{"formula": "amorphous In-Ga oxide (In:Ga = 1:2)", "case": "O atom (bonded to 4 Ga; 2.47 Å from the defect) at an O vacancy with one H 3.6 Å away (charge -1; as H on metal; the missing O was bonded to 1 In and 2 Ga; the metals nearest to the vacant site are In at 1.5 Å, Ga at 1.7 Å, In at 2.5 Å, Ga at 3.0 Å and Ga at 3.3 Å)", "xc": "r2SCAN", "remark": "not checked against measurements; a learned potential made the glass; metals trap two of the electrons, and in HSE06 such forms are almost never as stable as charge +1; without the cell's charged background, about 0.2 eV higher per unit of positive charge; with the core hole its sign may differ", "initial-state O 1s binding-energy shift (relative to its element's mean in the defect-free film) [eV]": 0.12, "initial-state O 1s binding-energy shift (relative to the same atom without the defect) [eV]": -0.41}